Computed values

crystal, symmetry, theory, ε1 at 633 nm, imaginary permittivity ε″ at 633 nm
monoclinic Ca2 Ge3 Mg1 Pt2, No. 8, r2SCAN, 0.46, 16
orthorhombic Au7 Ca1 Zn5, No. 44, r2SCAN, -20, 17
ScHf5, Cm, r2SCAN, 7.0, 22
tau-boride Ni20AlB14, -, r2SCAN, -4.1, 16
tetragonal Al1 Ca1 Y1 Zn1, No. 99, r2SCAN, 2.5, 20
orthorhombic Ge1 Mo1 Pt2 Si2, No. 26, r2SCAN, 13, 18
hexagonal Mo2 Sc1, No. 194, r2SCAN, -12, 26
rhombohedral Mn1 Ta2 V3, No. 166, r2SCAN, 6.6, 44
orthorhombic Ba1 Ca3 Pt1, No. 31, r²SCAN+rVV10, -7.6, 8.1
NbPt3Zn2, P4/mmm, r2SCAN, -5.8, 23
orthorhombic Cu1 Ga4 Pd1 Sc2, No. 38, r2SCAN, 0.60, 25
Ag5GaAl2, Immm, r2SCAN, -21, 20
Hf2Ni6Ga, P-3m1, r2SCAN, -4.3, 24
Ti4IrN2, Cmcm, r2SCAN, 0.42, 27
monoclinic Ga2 Hf3 Zn4, No. 12, r2SCAN, 5.0, 19
monoclinic Ba1 Pd1 Zn11, No. 12, r2SCAN, -14, 25
orthorhombic Pt4 Si4 Zr3, No. 71, r2SCAN, 6.9, 18
Sr2CaPd, Cmcm, r2SCAN, -7.4, 6.6
monoclinic Au2 Cu5 Pd4, No. 12, r2SCAN, -9.3, 17
monoclinic ordered Ba0.5Ca0.5LaTe2, No. 10, r²SCAN+rVV10, 3.0, 1.8
tetragonal In7 Pd2 Sc1, No. 139, r2SCAN, -11, 28
Pd3Cu5, Cmmm, r2SCAN, -9.5, 18
cubic Mo1 N4 Ti3, No. 221, r2SCAN, -14, 6.1
Pd4Pt2In, C2/m, r2SCAN, -15, 20